First-principles data

compound	symmetry	theory	proportion of states on the magnetic ions at the poorer edge of the DMFT band gap, defined as 0 if the gap is absent or set by a broad band [%]
Ti3Zn2O	P4132	r²SCAN+DMFT at 600 K with a fixed double counting	0.00